First-principles data

| Compound | Symmetry | Case | Method | Result |
|---|---|---|---|---|
| SrCaMgSbAs | Cmc21 | O atom occupying an As lattice site | DD-RSH-CAM | (+/0) donor level above the valence band 1.17 eV; (+/0) donor level below the conduction band 0.53 eV; (0/−) acceptor level above the valence band 1.42 eV; (0/−) acceptor level below the conduction band 0.28 eV |
| Ba2Sr2Bi2S | I4/mmm | electrons | HSE06 with spin–orbit coupling | peak thermoelectric power factor per relaxation time at 300 K 2.5 ×10¹⁰ W/(m K² s); peak thermoelectric power factor per relaxation time at 600 K 8.0 ×10¹⁰ W/(m K² s); peak thermoelectric power factor per relaxation time at 900 K 17 ×10¹⁰ W/(m K² s) |